First-principles data

Y3MnO7 (C2221) / r²SCAN / density: 5.21 g/cm³ / energy above competing phases: 81 meV/atom / cohesive energy: 6.38 eV/atom